{"formula": "BiSeBr", "sg": "P63mc", "case": "sheet, 2 layers", "xc": "PBEsol+D3", "remark": "doubtful", "valence band maximum below the vacuum level [eV]": 6.47}
{"formula": "Mo3S5Te3Zr", "sg": "P3m1", "case": "selenium dopant on a sulfur site (site 4 of 5), substituted fraction x = 1/20", "xc": "r2SCAN+D3(BJ)", "substitutional energy [eV]": 0.65}
{"formula": "Ca3HfN6Sn2", "sg": "C2/m", "xc": "r²SCAN", "ΔEf [eV atom⁻¹]": -1.00}
{"formula": "Al2N2Ti3V (11-20) surface", "sg": "P3m1", "case": "4.4 Å slab", "xc": "PBEsol", "computed E_gap [eV]": 0.00}
{"formula": "InNTi2 MAX phase", "case": "niobium dopant on a titanium site, substituted fraction x = 1/16", "xc": "PBEsol", "substitutional energy [eV]": 0.94}
{"formula": "LiMgLa2Rh2Si4", "sg": "C222", "xc": "r²SCAN", "electronic density of states near the Fermi level (within about 0.4 eV) [states/eV per atom]": 0.573, "isotropic shear modulus μ (Hill approximation) [GPa]": 55.10, "Young's modulus (Voigt–Reuss–Hill average) [GPa]": 140.8, "ΔH_mix relative to MgLaRhSi2 (I-4m2) and LiLaRhSi2 (I-4m2) [meV atom⁻¹]": 11.94, "ν_VRH": 0.277, "longitudinal sound velocity vl (polycrystalline) [km s⁻¹]": 5.621}
{"formula": "Al2SbAs", "sg": "Cmmm", "xc": "PBEsol", "isotropic shear modulus μ (Hill approximation) [GPa]": 20.55, "Young's modulus (Voigt–Reuss–Hill average) [GPa]": 54.97, "ν_VRH": 0.337, "Vickers hardness HV from an empirical formula [GPa]": 3.103, "longitudinal sound velocity vl (polycrystalline) [km s⁻¹]": 4.678, "polycrystalline transverse sound velocity [km s⁻¹]": 2.318}
{"formula": "Au4Zn", "sg": "R-3m", "case": "(10-11) surface, 7.5 Å film", "xc": "HISS", "remark": "doubtful: it includes the strain energy of another functional's geometry", "surface formation energy [J m-2]": 0.94}